{"formula": "low-density amorphous InGaZnO4 (4.75 g/cm³)", "case": "Zn atom (bonded to 4 O at 1.88 to 2.13 Å), quenched structure 3, no defects", "xc": "LAK on r2SCAN geometries", "remark": "such values missed their lab check; a learned potential made the glass", "quadrupole coupling C_Q of ⁶⁷Zn [MHz]": -32.4}